Q: What does ωB97M-V/SMD//B3LYP-D4 give for the fourth transition state in the aqueous cleavage of the B-N bond of B(NH2)2-NHB(NH2)2 (a cluster model of boron nitride) by HF (3 further explicit waters, etchant at 1 mol/L, associative path; at this point: B-N breaks)?
A: The Wiberg bond index of the B–N bond to the leaving group is 0.24, the IAO-derived charge of the boron center is 0.88 e and the IAO charge q(N) of the leaving atom is -0.79 e.